Simulation summary

CaFe2O4 (Pnma) by r²SCAN+U+rVV10 => largest atom-resolved magnetic moment 3.97 Bohr magnetons, volume magnetization μ0M 0.00 T, energy advantage of parallel spin alignment over the best alternative arrangement -99 meV per magnetic atom; vs measured: ordered moment 4 μB (for Fe, 4.2 K)
monoclinic lithium nickel borate (#15) by r²SCAN+U => largest atom-resolved magnetic moment 1.68 Bohr magnetons, volume magnetization μ0M 0.00 T, energy advantage of parallel spin alignment over the best alternative arrangement -2 meV per magnetic atom
monoclinic ZnMnSi2O6 (#15) by HSE06 (remark: the magnetic order is undecided) => largest atom-resolved magnetic moment 4.22 Bohr magnetons, volume magnetization μ0M 0.00 T, energy advantage of parallel spin alignment over the best alternative arrangement -1 meV per magnetic atom
monoclinic ScTi2O5 (#15) by r2SCAN (remark: the magnetic order is undecided) => largest atom-resolved magnetic moment 0.34 Bohr magnetons, volume magnetization μ0M 0.13 T, magnitude of the spin polarization at the Fermi level 100 %, energy advantage of parallel spin alignment over the best alternative arrangement 3 meV per magnetic atom
orthorhombic Ba8Ag7SnTe8F8 (#22) by r²SCAN+rVV10 (remark: the magnetic order is undecided) => largest atom-resolved magnetic moment 0.14 Bohr magnetons, volume magnetization μ0M 0.00 T
hexagonal Zr5Zn4 (#193) by r2SCAN => largest atom-resolved magnetic moment 0.35 Bohr magnetons, volume magnetization μ0M 0.00 T, magnitude of the spin polarization at the Fermi level 0.00 %, energy advantage of parallel spin alignment over the best alternative arrangement -4 meV per magnetic atom
Cd8Zn23FeTe32 (P-42m) by r²SCAN+rVV10 (remark: the magnetic order is undecided) => largest atom-resolved magnetic moment 3.36 Bohr magnetons, volume magnetization μ0M 0.00 T, energy advantage of parallel spin alignment over the best alternative arrangement -1 meV per magnetic atom
orthorhombic TiV2Mo (#71) by r2SCAN => largest atom-resolved magnetic moment 0.65 Bohr magnetons, volume magnetization μ0M 0.00 T, magnitude of the spin polarization at the Fermi level 0.00 %, energy advantage of parallel spin alignment over the best alternative arrangement -7 meV per magnetic atom
Fe3Pd8 (C2/m) by r²SCAN+rVV10 => largest atom-resolved magnetic moment 3.51 Bohr magnetons, volume magnetization μ0M 0.91 T, magnitude of the spin polarization at the Fermi level 50 %, energy advantage of parallel spin alignment over the best alternative arrangement 41 meV per magnetic atom
tetragonal CaMg24Zn3Ni4O32 (#139) by r²SCAN+U => largest atom-resolved magnetic moment 1.65 Bohr magnetons, volume magnetization μ0M 0.00 T, energy advantage of parallel spin alignment over the best alternative arrangement -94 meV per magnetic atom
tetragonal Ti3TaIn2 (#123) by r²SCAN+rVV10 (remark: the magnetic order is undecided) => largest atom-resolved magnetic moment 0.50 Bohr magnetons, volume magnetization μ0M 0.00 T, magnitude of the spin polarization at the Fermi level 0.00 %, energy advantage of parallel spin alignment over the best alternative arrangement -3 meV per magnetic atom
orthorhombic La5Pb2Sn2 (#64) by r²SCAN+rVV10 (remark: the magnetic order is undecided) => largest atom-resolved magnetic moment 0.12 Bohr magnetons, volume magnetization μ0M 0.03 T, magnitude of the spin polarization at the Fermi level 46 %
orthorhombic EuAu2Hg (#63) by r2SCAN (remark: the magnetic order is undecided) => largest atom-resolved magnetic moment 6.75 Bohr magnetons, volume magnetization μ0M 0.00 T, magnitude of the spin polarization at the Fermi level 0.00 %, energy advantage of parallel spin alignment over the best alternative arrangement -3 meV per magnetic atom
Lu2MnS4 thiospinel by r2SCAN => largest atom-resolved magnetic moment 4.29 Bohr magnetons, volume magnetization μ0M 0.00 T, energy advantage of parallel spin alignment over the best alternative arrangement -6 meV per magnetic atom
tetragonal Ga2VO4 (#91) by r²SCAN+U => largest atom-resolved magnetic moment 2.16 Bohr magnetons, volume magnetization μ0M 0.00 T, energy advantage of parallel spin alignment over the best alternative arrangement -176 meV per magnetic atom
triclinic LaBi3Ni4O12 (#1) by r²SCAN+U => largest atom-resolved magnetic moment 1.66 Bohr magnetons, volume magnetization μ0M 0.00 T, energy advantage of parallel spin alignment over the best alternative arrangement -66 meV per magnetic atom
Ti4CO (Imma) by r2SCAN (remark: the magnetic order is undecided) => largest atom-resolved magnetic moment 0.12 Bohr magnetons, volume magnetization μ0M 0.12 T, magnitude of the spin polarization at the Fermi level 3 %, energy advantage of parallel spin alignment over the best alternative arrangement 3 meV per magnetic atom
orthorhombic copper niobate (#60) by r²SCAN+U => largest atom-resolved magnetic moment 0.74 Bohr magnetons, volume magnetization μ0M 0.00 T, energy advantage of parallel spin alignment over the best alternative arrangement -3 meV per magnetic atom
trigonal NiGeTeO6 (#163) by HSE06 => largest atom-resolved magnetic moment 1.77 Bohr magnetons, volume magnetization μ0M 0.00 T, energy advantage of parallel spin alignment over the best alternative arrangement -5 meV per magnetic atom
tetragonal Ni14ZnSi (#139) by r2SCAN => largest atom-resolved magnetic moment 0.83 Bohr magnetons, volume magnetization μ0M 0.55 T, magnitude of the spin polarization at the Fermi level 67 %, energy advantage of parallel spin alignment over the best alternative arrangement 51 meV per magnetic atom
TmIrO4 (P21/c) by r2SCAN (remark: 4f moments left out) => largest atom-resolved magnetic moment 0.69 Bohr magnetons, volume magnetization μ0M 0.00 T, energy advantage of parallel spin alignment over the best alternative arrangement -44 meV per magnetic atom
triclinic Ni8CoRh15O32 (#2) by HSE06 (remark: the magnetic order is undecided) => largest atom-resolved magnetic moment 1.67 Bohr magnetons, volume magnetization μ0M 0.00 T, energy advantage of parallel spin alignment over the best alternative arrangement -1 meV per magnetic atom
tetragonal rubidium tetrafluoromanganate(II) (#139) by r²SCAN+U+rVV10 => largest atom-resolved magnetic moment 4.23 Bohr magnetons, volume magnetization μ0M 0.00 T, energy advantage of parallel spin alignment over the best alternative arrangement -23 meV per magnetic atom
Y2TeSe (R3m) by r2SCAN (remark: the magnetic order is undecided) => largest atom-resolved magnetic moment 0.17 Bohr magnetons, volume magnetization μ0M 0.00 T, magnitude of the spin polarization at the Fermi level 0.00 %, energy advantage of parallel spin alignment over the best alternative arrangement -4 meV per magnetic atom